Al3MoO6 in R32 by r²SCAN+U → maximum on-site magnetic moment 1.58 μ_B, net magnetization 0.00 T, energy gain of the FM state over the most stable alternative spin configuration -678 meV per magnetic atom
RbInO2 in I-42d by r2SCAN meta-GGA → ΔHf -1.69 eV per atom
Bi2Ge2S5 in Pnma, No. 62 by r2SCAN meta-GGA → ΔHf -0.31 eV per atom
VTiGe in P4/nmm, No. 129, (001)-oriented surface by r2SCAN meta-GGA (remark: on (001), next to Ti) → dissociative adsorption barrier of gas-phase CH4 (r2SCAN) 0.75 eV, dissociation barrier of adsorbed CH4 (r2SCAN) 0.94 eV, CH4 dissociation TS energy (r2SCAN) 0.75 eV, energy of dissociatively adsorbed CH4 with adjacent fragments, using the r²SCAN functional 0.05 eV
Au2Ta3C2 in R-3m, No. 166, (0001)-oriented surface by r2SCAN meta-GGA → E_surf 1.14 J m-2
V4In3CuO16 in P2/m, No. 10 by r²SCAN+U → net spin moment 0.00 μ_B/atom
Ca2Sr2GeTe2 in Fdd2, No. 43, (110)-oriented surface by r²SCAN+rVV10 → E_surf 0.69 J m-2
ordered Ba0.5Sr0.5Hf0.25Zr0.75O3 in P2_1/c, No. 14 by r2SCAN meta-GGA → ΔHf -3.60 eV per atom
TcMo16Zn6NaO56 in P1, No. 1 by r2SCAN meta-GGA (remark: the magnetic order is undecided) → maximum on-site magnetic moment 2.12 μ_B, net magnetization 0.03 T, energy gain of the FM state over the most stable alternative spin configuration 0.0 meV per magnetic atom
Cu6Cs in P-3m1, No. 164 by r²SCAN+rVV10 → mass per unit volume 5.15 g/cm³, decomposition energy (negative if stable) 85 meV atom⁻¹, cohesive energy 3.57 eV per atom, electronic density of states at the Fermi level N(EF) 0.43 per eV per atom
Ge31TcTe8Se24 in R3m by r²SCAN+rVV10 → ΔHf -0.11 eV per atom
Zn3Cu2Ni2Ge in Pn-3m, No. 224, (111)-oriented surface, spin polarization neglected by r2SCAN meta-GGA → E_surf 1.40 J m-2
BeZnS2 in F-43m, No. 216, (331)-oriented surface by r2SCAN meta-GGA (remark: may be polar) → E_surf 0.80 J m-2
InAlCl4 in I41/a by r2SCAN meta-GGA → net spin moment 0.00 μ_B/atom
IrHo in Pm-3m, No. 221 by r2SCAN meta-GGA → ΔHf -0.97 eV per atom [experimental value: formation enthalpy = -161 kJ/mol, or -0.836 eV/atom (298 K, high temperature calorimetry)]
NbNaTe2 in P6_3/mmc, No. 194 by r²SCAN+rVV10 → bulk modulus 53 GPa